Computed values

## Yb2Ru2O7 (Fd-3m)
r2SCAN results
plasma frequency: 0.84 eV
rms Fermi velocity: 0.60 ×10⁵ m/s
resistivity times mean free path: 61.1 ×10⁻¹⁶ Ω m²

## CaGaPd2 (P63/mmc)
r2SCAN results
plasma frequency: 6.09 eV
rms Fermi velocity: 8.50 ×10⁵ m/s
resistivity times mean free path: 11.6 ×10⁻¹⁶ Ω m²
lowest plasma frequency: 4.79 eV
highest plasma frequency: 6.64 eV
resistivity times mean free path along best axis: 9.92 ×10⁻¹⁶ Ω m²